A vacant Al site in theta-Al2O3 (Al sublattice position coordinated by 4 O atoms, mean separation 1.77 Å, total spin magnetization 2 μB (charge state +1), 3 μB (charge state 0)) was studied in HISS (remark: the spin is unsure; one vibration describes it poorly; from an extrapolated curve; such values missed their lab check), where its SHR in charge state 0, from the geometry of charge state +1 equals 150. A Ga atom (bonded to 4 O; to 5 O without the defect; 3.86 Å from the defect) at an O vacancy holding two H (charge +2; as one H on metal and a hydroxyl; the missing O was bonded to 3 Ga; nearest metals Ga at 1.9 Å, Ga at 2.3 Å, Ga at 2.5 Å, Ga at 2.7 Å and Ga at 2.9 Å) in glassy Ga2O3 was studied in r2SCAN meta-GGA (remark: not checked against measurements; a learned potential made the glass; without the cell's charged background, about 0.2 eV higher per unit of positive charge; with the core hole its sign may differ), where its initial-state gallium 1s core-electron binding energy minus its mean value in the film without defects equals 0.46 eV and its ΔEB(Ga 1s, initial state) with respect to the same site in the defect-free cell equals 0.35 eV.